Calculations on HfTiS4 in P21/m with DFT (PBE) yield a formation enthalpy of -1.3 eV atom⁻¹.